Within r2SCAN-L, GaBAsSb (space group Cc) is found to have a formation energy of 0.01 eV per atom.
La2ZnCd3 (space group P-6m2) was studied in r2SCAN, where its formation energy equals -0.38 eV per atom.
Tl3GaP4 (space group Pm) was studied in r2SCAN, where its formation energy equals 0.02 eV per atom.
TaRuN2 (tantalum ruthenium nitride) (space group P321) was studied in r2SCAN, where its formation energy equals -0.36 eV per atom.
LaRhGe (lanthanum rhodium germanide) (space group P4/nmm) was studied in BLYP, where its formation energy equals -0.80 eV per atom.
Within PBEsol, PtCoZnGa intermetallic (space group F-43m) (remark: not the ground state) is found to have a formation energy of -0.37 eV per atom.
ordered In0.5Ga1.5O3 (space group R-3) was studied in AM05, where its formation energy equals -1.71 eV per atom.
Within r2SCAN, BiGeTe2 (space group R-3m) is found to have a formation energy of 0.01 eV per atom.
Ti3MoCN3 (space group Pmm2) was studied in LDA (remark: doubtful: it includes the strain energy of another functional's geometry), where its formation energy equals -1.74 eV per atom.
Within PET-OMAD-S (machine-learned potential), CuGaSeTe (space group I212121) is found to have a formation energy of -0.32 eV per atom.
Within HSE06, RhNiZn2 intermetallic (space group P4/mmm) is found to have a formation energy of -0.44 eV per atom.
Within optPBE-vdW, Mg2YAg intermetallic (space group F-43m) is found to have a formation energy of -0.20 eV per atom.
Mg2Sn3S3Se2 (space group R-3m) was studied in PET-MAD-S 1.6 (machine-learned potential), where its formation energy equals -0.84 eV per atom.
CaGaN (calcium gallium nitride) (space group P4/mmm) was studied in PBEsol, where its formation energy equals -0.54 eV per atom.
HfZrTiN2 (hafnium zirconium titanium nitride) (space group R3m) was studied in PET-OMAD-S (machine-learned potential), where its formation energy equals -1.63 eV per atom.
Within r2SCAN+rVV10, Ba2MnO3 (barium manganese oxide) (space group Immm) is found to have a formation energy of -2.62 eV per atom.
Mg2ZnCd3Se2Te4 (space group C2) was studied in PET-OMat-S (machine-learned potential), where its formation energy equals -0.68 eV per atom.
InB3N3As (space group P3m1) was studied in r2SCAN, where its formation energy equals -0.06 eV per atom.
ordered Ta0.5Nb1.5Au (space group Amm2) was studied in LDA (remark: doubtful: it includes the strain energy of another functional's geometry), where its formation energy equals -0.14 eV per atom.
NaSe (space group Immm) was studied in r2SCAN, where its formation energy equals -0.92 eV per atom. When NaSe (P-62m) is measured, the formation enthalpy is -194.2 kJ/mol.
Within r2SCAN, MgWSe4 (magnesium tungsten selenide) (space group P2/c) is found to have a formation energy of -0.54 eV per atom.
Within PET-OMAD-S (machine-learned potential), AlB2As2Sb (space group Imm2) is found to have a formation energy of 0.13 eV per atom.
Within SevenNet-0 (machine-learned potential), ordered Mg0.75Zn0.25Se (space group I-42m) is found to have a formation energy of -1.11 eV per atom.
NaHgI3 (sodium mercury iodide) (space group C2/m) was studied in PET-OMat-S (machine-learned potential), where its formation energy equals -0.80 eV per atom.